Computed values

an isolated pair of neutral Al and Hf atoms, lowest electronic state found, head-on collision, by centre-of-mass energy by scalar-relativistic MP2 (remark: not checked against measurements) => turning-point distance for a collision energy of 300 eV 0.773 Å, turning-point distance for a collision energy of 1000 eV 0.546 Å, turning-point distance for a collision energy of 3000 eV 0.3793 Å
an isolated pair of neutral Ag and Te atoms, lowest electronic state found, head-on collision, by centre-of-mass energy by scalar-relativistic PBE0 (remark: not checked against measurements) => turning-point distance for a collision energy of 1000 eV 0.723 Å, turning-point distance for a collision energy of 3000 eV 0.523 Å
neutral Ti atom interacting with a neutral Y atom in vacuum, energies in the center-of-mass system, collision at zero impact parameter, lowest state found by scalar-relativistic PBE0 (remark: not checked against measurements) => turning-point distance for a collision energy of 1000 eV 0.570 Å, turning-point distance for a collision energy of 3000 eV 0.3913 Å
neutral Be atom interacting with a neutral B atom in vacuum, energies in the center-of-mass system, collision at zero impact parameter, lowest state found by scalar-relativistic PBE0 (remark: not checked against measurements) => turning-point distance for a collision energy of 1000 eV 0.1446 Å, turning-point distance for a collision energy of 3000 eV 0.0666 Å